Within r²SCAN, an isolated [110] wire in vacuum, 1.67 nm in diameter, of metallic rhodium (Rh) [No. 225] (43 atoms per repeat, 300 K, current along the wire) (remark: not checked against measurements; magnetic here, unlike the bulk, perhaps spuriously; functionals differ widely on its moments) is found to have a ballistic Landauer conductance at μ − E_F = -0.2 eV of 43.5 G₀, a ballistic Landauer conductance at μ − E_F = -0.1 eV of 42.6 G₀, a ballistic Landauer conductance at μ − E_F = +0.1 eV of 41.0 G₀ and a ballistic Landauer conductance at μ − E_F = +0.2 eV of 40.1 G₀.

Within PBEsol on rescaled r²SCAN geometries, an isolated [100] wire in vacuum, 0.81 nm in diameter, of zirconium trialuminide (Al3Zr) [No. 139] (D023 structure, 12 atoms per repeat, as Al9Zr3, 300 K, current along the wire) (remark: not checked against measurements; functionals differ widely on its moments; its moments gain little, and may vanish with more k-points) is found to have a ballistic Landauer conductance at μ − E_F = -0.2 eV of 5.84 G₀, a ballistic Landauer conductance at μ − E_F = -0.1 eV of 5.23 G₀, a ballistic Landauer conductance at μ − E_F = +0.1 eV of 3.80 G₀ and a ballistic Landauer conductance at μ − E_F = +0.2 eV of 1.73 G₀.